{"compound": "Li8Ba2Cd9", "space_group": "R-3m", "system": "no spin", "method": "r²SCAN", "formation energy from the elements [eV per atom]": -0.24}
{"compound": "Cr2CCl2", "space_group": "#164", "method": "r2SCAN+rVV10", "site magnetic moment (max.) [μB]": 2.37, "μ_0M_s [T]": 0.00, "energy by which FM order is favored over the best competing order [meV per magnetic atom]": -378}
{"compound": "LaO2H", "space_group": "#140", "method": "HSE", "computed energy band gap [eV]": 2.94}
{"compound": "Cs7Co2O6(O2)2", "space_group": "#69", "method": "r2SCAN+U", "formation energy from the elements [eV per atom]": -1.25}
{"compound": "SrLuCuSe3", "space_group": "Cmcm", "method": "r²SCAN", "cell volume per atom [Å3/atom]": 23.8}
{"compound": "Cs2AgNiF6", "space_group": "#51", "method": "r2SCAN+U", "cell volume per atom [Å3/atom]": 15.9}
{"compound": "W3CrB2", "space_group": "#42", "method": "r²SCAN", "formation energy from the elements [eV per atom]": -0.23}
{"compound": "K2CoPdF6", "space_group": "#123", "method": "r2SCAN+U", "formation energy from the elements [eV per atom]": -2.40}
{"compound": "LiCrSe2", "space_group": "#164", "method": "HSE", "computed energy band gap [eV]": 1.42}
{"compound": "AcHCl2", "space_group": "#194", "method": "rev-vdW-DF2", "D_calc [g/cm^3]": 5.04, "decomposition energy (negative if stable) [meV per atom]": 21}
{"compound": "caesium germanium bromide", "space_group": "#19", "method": "r2SCAN+rVV10", "computed energy band gap [eV]": 3.23}
{"compound": "TiMn3Sb4", "space_group": "#194", "method": "r²SCAN", "formation energy from the elements [eV per atom]": -0.29}